titanium tin antimonide Ti₁₀Sn₆Sb [P3̄1m, no. 162], 119Sn Mössbauer effect; r2SCAN; δ(Sn) relative to CaSnO₃ or SnO₂: 1.69 mm/s; ΔEQ(Sn): -0.92 mm/s; Vzz(Sn): 10.4 ×10²¹ V/m²; Sn-site field-gradient asymmetry parameter: 0.65